Simulation summary

Co9AgCu2 [P-1], -1% biaxial strain in the (001) plane | MACE-MPA-0 (machine-learned potential) | volume 12 Å³ per atom
SrGaTaO5 [C2/c], +1.5% uniaxial strain parallel to [010] | HSE06 | computed smallest direct gap 5.233 eV | energy relative to the unstrained cell 1.955 meV/atom | uniaxial stress, positive in tension 3.214 GPa
In3PbBi [P21/m] | MACE-MPA-0 (machine-learned potential) (remark: doubtful) | bulk modulus 34 GPa
PbMoF6 [P312], +3% [0001] uniaxial strain, lateral dimensions fixed | LDA | net magnetic moment 0.2 μB per atom